Calculated properties

DFT (r2SCAN) run on normal spinel magnesium aluminate, Si_i defect finished: nearest-neighbour Si–O distance, charge state +2 = 1.68 Å, nearest-neighbour Si–O distance, charge state 0 = 1.66 Å, nearest-neighbour Si–O distance, charge state -1 = 1.69 Å, nearest-neighbour Si–O distance, charge state -2 = 1.75 Å